A surface W atom (bonded to 10 W, and to N of the adsorbate; 0.1 Å above the adsorbate-free surface's top heavy atom) beside intact adsorbed HNMe2 on clean W(110) surface (coverage 0.88 per nm²) was studied in RPBE ΔSCF on r2SCAN+rVV10 geometries (remark: its lab check passed, but had no case like this), where its W 4f7/2 core-level binding energy relative to EF (calibrated against one experimental peak) equals 31.32 eV and its XPS chemical shift of W 4f7/2 from the substrate component equals -0.07 eV.